First-principles data

r2SCAN gives beta-NbPd3 (Pmmn, #59) a ρ of 11.20 g/cc, a decomposition energy (negative if stable) of -45 meV per atom, an energy of cohesion of 5.12 eV/atom and a N(EF) of 0.40 per eV per atom.
r2SCAN+rVV10 gives NaO6TaW (Imma, #74) a ρ of 5.84 g/cc, a decomposition energy (negative if stable) of 58 meV per atom and an energy of cohesion of 6.47 eV/atom.
r2SCAN gives InPaRu2 (Fm-3m, #225) a ρ of 12.37 g/cc, a decomposition energy (negative if stable) of 78 meV per atom, an energy of cohesion of 5.77 eV/atom and a N(EF) of 0.33 per eV per atom.
r2SCAN predicts that AuGe16Hf15 (Cm, #8) (no spin) has a ρ of 11.42 g/cc, an energy of cohesion of 5.61 eV/atom and a N(EF) of 0.31 per eV per atom.
r2SCAN predicts that CuSn2Y (P4/nmm, #129) has a ρ of 7.22 g/cc, a decomposition energy (negative if stable) of 32 meV per atom, an energy of cohesion of 4.11 eV/atom and a N(EF) of 0.45 per eV per atom.
r2SCAN gives Al8F48Sc7Ta (P-1, #2) a ρ of 3.18 g/cc, a decomposition energy (negative if stable) of 31 meV per atom and an energy of cohesion of 5.64 eV/atom.
r2SCAN gives Ti4OsBi2 (I4/mcm) a ρ of 9.28 g/cc, a decomposition energy (negative if stable) of 54 meV per atom and an energy of cohesion of 4.85 eV/atom.
r2SCAN gives RbFe2Se3 (Cmcm) a ρ of 4.43 g/cc, a decomposition energy (negative if stable) of -35 meV per atom and an energy of cohesion of 3.75 eV/atom.
r2SCAN+U gives wolframite-type magnesium tungstate a ρ of 6.89 g/cc. In experiments on MgWO4 (P2/c), the density is 6.89 g/cm³.
r2SCAN+rVV10 gives Zn2SeS (P-4m2) a ρ of 4.82 g/cc, a decomposition energy (negative if stable) of 10 meV per atom and an energy of cohesion of 3.18 eV/atom.
r2SCAN gives CaAu (Cmcm) a ρ of 7.81 g/cc, a decomposition energy (negative if stable) of -43 meV per atom, an energy of cohesion of 3.60 eV/atom and a N(EF) of 0.63 per eV per atom.
r2SCAN gives C4Sc5Ta (C2/m, #12) a ρ of 5.07 g/cc, a decomposition energy (negative if stable) of -1 meV per atom, an energy of cohesion of 6.53 eV/atom and a N(EF) of 0.31 per eV per atom.
r2SCAN+rVV10 gives rutile zinc fluoride a ρ of 5.02 g/cc and an energy of cohesion of 3.77 eV/atom. Measurements on it find a density of 4.84 g/cm³ (tetragonal) and a cohesive energy of 244.8 kcal/mol (experimental atomization energy per formula unit).
PBEsol predicts that delta′-NbN (P63/mmc) has a ρ of 8.51 g/cc, a decomposition energy (negative if stable) of 12 meV per atom and a N(EF) of 0.20 per eV per atom. As measured, NbN (δ, cubic, B1 (rock-salt), Fm-3m) has a density of 8.47 g/cm³ (calculated from X-ray lattice constants).
r2SCAN predicts that PbCeN (P4/nmm) has a ρ of 8.84 g/cc, a decomposition energy (negative if stable) of -35 meV per atom, an energy of cohesion of 5.03 eV/atom and a N(EF) of 0.32 per eV per atom.
r2SCAN gives Au2HfAl (Fm-3m) a ρ of 14.08 g/cc, a decomposition energy (negative if stable) of 46 meV per atom, an energy of cohesion of 4.73 eV/atom and a N(EF) of 0.26 per eV per atom.
r2SCAN predicts that Au4Pd4Zr (I4/mmm, #139) has a ρ of 14.51 g/cc, a decomposition energy (negative if stable) of 20 meV per atom, an energy of cohesion of 4.39 eV/atom and a N(EF) of 0.23 per eV per atom.
r2SCAN predicts that ThRhSn (P-62m) has a ρ of 11.13 g/cc, a decomposition energy (negative if stable) of -113 meV per atom, an energy of cohesion of 5.86 eV/atom and a N(EF) of 0.22 per eV per atom.
r2SCAN+rVV10 predicts that lead diselenide (PbSe2) (I4/mcm, #140) has a ρ of 7.56 g/cc, a decomposition energy (negative if stable) of 30 meV per atom, an energy of cohesion of 3.25 eV/atom and a N(EF) of 0.01 per eV per atom.
r2SCAN predicts that Co5Pt4 (I4/mmm) has a ρ of 15.23 g/cc, a decomposition energy (negative if stable) of 23 meV per atom, an energy of cohesion of 5.26 eV/atom and a N(EF) of 0.78 per eV per atom.
r2SCAN gives P2RuV (P2_1/m, #11) a ρ of 6.56 g/cc, a decomposition energy (negative if stable) of 65 meV per atom, an energy of cohesion of 5.16 eV/atom and a N(EF) of 0.34 per eV per atom.
r2SCAN gives Ti3SbN (Cmcm) a ρ of 6.25 g/cc, a decomposition energy (negative if stable) of 13 meV per atom, an energy of cohesion of 5.39 eV/atom and a N(EF) of 0.76 per eV per atom.
r2SCAN gives CaPtSi3 (I4mm, #107) a ρ of 6.04 g/cc, a decomposition energy (negative if stable) of 12 meV per atom, an energy of cohesion of 5.04 eV/atom and a N(EF) of 0.27 per eV per atom.
r2SCAN gives Ir4Mg3Sn (I4/mmm, #139) a ρ of 13.16 g/cc, a decomposition energy (negative if stable) of 13 meV per atom, an energy of cohesion of 5.01 eV/atom and a N(EF) of 0.25 per eV per atom.